Computed values

[PBEsol on HSE06 geometries] B4 zinc oxide, substitutional Na on the Zn site neighboring substitutional Ag on the Zn site, charge 0, spin 1, about Cs symmetry, nucleus: Zn with 4 O at 1.95 to 2.01 Å, 3.25 Å from the atom with the most spin, mean of 2 alike: eQV_zz/h (⁶⁷Zn) = 9.20 MHz, atomic spin population (Voronoi partitioning) = 0.011 electrons